DFT results

MgPSe2S [C2/m, #12], (001) face, 2 Se termination above S, from the bulk band edges
functional: r2SCAN+rVV10
ionisation energy: 6.34 eV

ordered In0.125Ga0.875N [Cm, #8], (001) face, Ga2N2 termination above N, from the bulk band edges
functional: HSE
ionisation energy: 6.08 eV

Ti-Au-In compound TiAuIn [F-43m, #216], (110) face, TiAuIn termination above TiAuIn, from the bulk band edges
functional: HSE
ionisation energy: 4.74 eV

TlAl(SO4)2 [P-3m1], (01-12) surface, ending in O over O, S, 2 O, O, TlAl, O and S, from the bulk band edges
functional: r²SCAN
ionisation energy: 7.79 eV

oxide argyrodite Li6O5PBr, (110) face, 2 Li termination above O, from the bulk band edges
functional: HSE
ionisation energy: 6.89 eV

TeSe2 [C2, #5], (201) face, half a plane of Te termination above Se, from the bulk band edges
functional: r2SCAN+rVV10
ionisation energy: 5.08 eV

Bi2MnS4 [C2/m], (31-2) surface, ending in S over Bi, S and BiS2, from the bulk band edges
functional: HSE
ionisation energy: 5.25 eV

half-Heusler SnPdHf, (110) face, SnPdHf termination above SnPdHf, from the bulk band edges
functional: HSE
ionisation energy: 4.51 eV